Simulation summary

* La2YLuO6 (Pm), +3% uniaxial strain along [100]: DFT-PBE strain energy per atom 3.936 meV atom⁻¹, σ_uniaxial (tensile > 0) 2.966 GPa
* EuSnO2S (P4/mmm): MACE-MPA-0 (machine-learned potential) (remark: without LO-TO splitting) highest optical phonon frequency at Γ 582 1/cm